Computed values

Calculations on FePt3 (space group P4/mmm) (at 6 GPa) with RPBE yield a magnetic moment of 0.00 μB per atom. Measurements on FePt3 (disordered, Fm-3m) at ambient pressure find a saturation moment per atom of 1 μB (disordered by plastic deformation, 24.9 at.% Fe).

With LAK, we obtain for NbS2Te2W (space group #187) a density of states within about 0.2 eV of the Fermi level of 0.784 states/eV per atom.